[PBEsol] Pb6S3SeTe2 (space group #156): directional harmonic mean hole mass ⟨1/mh*⟩⁻¹ = 0.305 m_0
[PET-OMat-S (machine-learned potential)] HfSiSe (space group P4/nmm), +2% biaxial strain in the (001) plane: wavenumber of the lowest-lying optical phonon at the Brillouin zone centre (negative if imaginary) = 88.97 cm-1
[r2SCAN] NbTaO5 (space group #26): effective mass of electrons = 0.81 m_0
[PBE] body-centered tetragonal zinc oxide, +0.5% biaxial strain in the (001) plane: wavenumber of the lowest-lying optical phonon at the Brillouin zone centre (negative if imaginary) = 58.06 cm-1
[HSE06@PBE] MgZnTe2 (space group P-4m2): theoretical bandgap = 2.25 eV
[PBEsol] PtHfSe2Te2 (space group #10) (remark: doubtful): electronic density of states near the Fermi level (within about 0.2 eV) = 0.320 states/eV per atom
[SevenNet-0 (machine-learned potential)] ZnGd3C (space group #221): average volume per atom = 24.0 Å3/atom
[PET-OMAD-S (machine-learned potential)] CuTa (space group #166): average volume per atom = 15.0 Å3/atom
[PBEsol] Sr2BiNbO6 (space group P4/mmm), on the lattice of Sr2InNbO6: electronic density of states near the Fermi level (within about 0.2 eV) = 0.229 states/eV per atom
[PBEsol] IrCu2Al3 (space group Fmm2), on the lattice of CoCu2Al3: average nearest-neighbor distance ⟨dNN⟩ = 2.447 Å, avg. NN distance at the Ir site (13 neighbors) = 2.753 Å
[PET-MAD-S 1.6 (machine-learned potential)] ZnBaGeSb2 (space group #187): average volume per atom = 33.0 Å3/atom
[vdW-DF] Al4N3P (space group P-6m2): effective mass of electrons = 0.23 m_0
[LDA (VWN)] GaLiSSe (space group #156), +2% biaxial strain in the (0001) plane: electronic density of states near the Fermi level (within about 0.2 eV) = 0.180 states/eV per atom
[PBEsol] Ba3CaP2O (space group P4/mmm): formation energy per atom = -1.35 eV atom⁻¹
[WC] NiCo2Ir (space group #187), on the lattice of FeCo2Ni: electronic density of states near the Fermi level (within about 0.2 eV) = 1.189 states/eV per atom, average vF = 2.965 10⁵ m/s, spin polarization P close to the Fermi level = -23.55 %, highest spin moment of any atom = 1.682 μ_B
[GFN1-xTB (tight binding)] SiGe (space group #160), +1% biaxial strain in the (0001) plane: average volume per atom = 23.4 Å3/atom
[EAM (force field)] AuPd (space group #139): ΔE vs. P4/nmm order = -9.439 meV atom⁻¹
[PBE+U] Eu5Mn2Si6 (space group R-3m): a-axis length = 6.825 Å, cell length c = 24.41 Å
[rigid-ion Morse (force field)] SnSi3O8 (space group #12), +0.5% biaxial strain in the (100) plane: average volume per atom = 9.2 Å3/atom
[MACE-MPA-0 (machine-learned potential)] Mg2CdZnO4 (space group P4mm), +1.6% uniaxial strain along [110]: E_strained − E_unstrained = 0.958 meV atom⁻¹, stress along the uniaxial loading direction (positive for tension) = 1.675 GPa
[SevenNet-l3i5+D3(BJ) (machine-learned potential)] Mo4S7Se (space group #156): average volume per atom = 17.7 Å3/atom
[PET-OMat-S+D3(BJ) (machine-learned potential)] CuScTe2 (space group #156), -2% uniaxial strain along [11-20]: E_strained − E_unstrained = 1.958 meV atom⁻¹, stress along the uniaxial loading direction (positive for tension) = -1.244 GPa
[vdW-DF-cx] sulfur (space group #221): theoretical bandgap = 0.00 eV; vs experiment: S (native sulfur, Fddd): band gap = 2.6 eV (approximate)
[mBJ] InScSi2O7 (space group #5): theoretical bandgap = 5.79 eV